1. V_O centre in the near-interface region of the SiO$_2$/4H-SiC(1$\bar{1}$00) system, z = 3.2 Å into a-SiO$_2$ (z = 0 at interface 2), bonding neighbors: 2 Si: TASK (remark: one site in one model; one charge is only metastable; not converged with the cell's size; the same calculation in HSE06 missed its lab check) transition level above valence band of 4H-SiC (+2/0) -0.43 eV